crystal	symmetry	functional	result
Fe2(C2O4)(HPO4)2·2H2O	P-1	r²SCAN+U+rVV10 shifted to the HSE06 gap	n(0) 1.69; ε$_{inf}$ 2.84; refractive index n (λ = 589 nm) 1.72; birefringence Δn at long wavelengths 0.170; birefringence at 589 nm 0.190; Abbe number 27
monoclinic Cu$_{2}$TiTe$_{3}$	C2/m	r2SCAN	electronic density of states at the Fermi level N(E$_{F}$) 0.034 per eV per atom
delafossite silver iron oxide	R$\bar{3}$m	r²SCAN+U	average iron spin moment with its induced spin polarisation included 5 Bohr magnetons
C11H14BrKN4O2Pt	C2/m	r²SCAN+rVV10	distance between the nearest carbon and hydrogen atoms 1.08 Å; distance between the nearest carbon and nitrogen atoms 1.35 Å; distance between the nearest carbon and oxygen atoms 1.39 Å; distance between the nearest platinum and carbon atoms 1.93 Å; distance between the nearest hydrogen and bromine atoms 2.62 Å; distance between the nearest potassium and oxygen atoms 2.73 Å
monoclinic Zn$_{2}$FeTaO$_{6}$	P2$_{1}$/m	r²SCAN+U	absolute local spin moment on Fe including SOC 4.02 Bohr magnetons
triclinic C$_{14}$H$_{13}$Cl$_{2}$NO$_{4}$	P$\bar{1}$	r²SCAN+rVV10	E above hull 334 meV per atom; cohesive energy 4.84 eV atom⁻¹; mass density 1.59 g/cm^3
LiBi(BO3)2	R-3	r2SCAN	average atomic basin volume of lithium from Bader analysis 3.3 Å³; average atomic basin volume of bismuth from Bader analysis 12.3 Å³; average atomic basin volume of boron from Bader analysis 1.5 Å³; average atomic basin volume of oxygen from Bader analysis 13.9 Å³
tetragonal Nb$_{4}$SiBi$_{2}$	I4/mcm	r2SCAN	Drude plasma energy ħΩ_p 3.11 eV; r.m.s. Fermi speed 3.45 ×10⁵ m/s; ρλ 19.3 ×10⁻¹⁶ Ω m²; minimum plasma frequency 2.55 eV; maximum Drude plasma frequency 4.00 eV; product of bulk resistivity and mean free path (ρ$_{0λ}$) along the optimal axis 12.8 ×10⁻¹⁶ Ω m²
tetragonal HfTi$_{2}$Ni	P4/mmm	r2SCAN	imaginary part of the dielectric constant due to interband transitions at 0.5 eV 115; imaginary part of the dielectric constant due to interband transitions at 0.75 eV 71; imaginary part of the dielectric constant due to interband transitions at 1 eV 41; imaginary part of the dielectric constant due to interband transitions at 1.25 eV 37; imaginary part of the dielectric constant due to interband transitions at 1.5 eV 30; imaginary part of the dielectric constant due to interband transitions at 2 eV 20
orthorhombic CrFe$_{2}$Ni	Cmm2	r2SCAN	absorption cross section per particle volume (C$_{abs}$/V) for a small sphere immersed in water, 400 to 700 nm 10 μm²/μm³; absorption cross section per particle volume (C$_{abs}$/V) for a small sphere immersed in water, 700 to 1350 nm 3.8 μm²/μm³
Sr3Au4Sn2	C2/m	r2SCAN	formation enthalpy -0.8 eV atom⁻¹
rhombohedral CsAg$_{2}$GaF$_{6}$	R$\bar{3}$	r2SCAN	effective hole mass parallel to the ab plane 31 m0; hole eff. mass (c direction) 24 m0
triclinic C$_{12}$H$_{34}$Cl$_{6}$O$_{14}$Tb$_{2}$	P$\bar{1}$	r²SCAN+rVV10	electron band mass 4.70 m0
rhombohedral K$_{4}$Y$_{3}$ThS$_{8}$	R$\bar{3}$m	r²SCAN+rVV10	real relative permittivity (n² − k²) at 633 nm 3.7; Im(ε) at 633 nm 0.19
triclinic Ni$_{2}$Cu$_{3}$Al$_{3}$	P$\bar{1}$	r2SCAN	avg. Bader charge (Ni) -1.45 e; avg. Bader charge (Cu) -0.78 e; avg. Bader charge (Al) 1.74 e
monoclinic BaCeAcN$_{3}$	P2$_{1}$/m	r2SCAN	electron band mass 5.40 m0
HfTaSe4	C2/m	r²SCAN+rVV10	calculated energy gap 0.0 eV
Li₂MnH₅	Pmn2₁	r2SCAN	hole effective mass along a 0.44 m0
orthorhombic NiPd$_{6}$Au$_{5}$	Immm	r2SCAN	atomic volume 16 Å³ per atom
orthorhombic Y$_{2}$CuGaGe$_{2}$	Pmm2	r2SCAN	imaginary part of the dielectric constant due to interband transitions at 3 eV 12; imaginary part of the dielectric constant due to interband transitions at 5 eV 9.5
tetragonal ordered SrSe$_{0.5}$S$_{0.5}$	P4/nmm	r²SCAN+rVV10	E above hull 9 meV per atom; cohesive energy 4.85 eV atom⁻¹; mass density 4.12 g/cm^3
hexagonal YFe$_{3}$Si$_{2}$	P6$_{3}$/mmc	r2SCAN	μ_Y -0.10 Bohr magnetons; μ_Si -0.05 Bohr magnetons
orthorhombic Rb$_{3}$AsSe$_{4}$	Pnma	r²SCAN+rVV10	avg. Bader charge (Rb) 0.81 e; avg. Bader charge (As) 0.66 e; avg. Bader charge (Se) -0.77 e
D022-MgAl$_{3}$	-	r2SCAN	electronic density of states at the Fermi level N(E$_{F}$) 0.36 per eV per atom